When Tl(0001) on MgF2(110) (rutile structure) is calculated with r²SCAN+rVV10 (remark: this method failed a lab check: a work of adhesion's change between two substrates), the W_sep is 0.340 J m-2, the work of adhesion Wad (at most 2γ_metal) is 0.341 J m-2 and the Young contact angle θY is 106 °.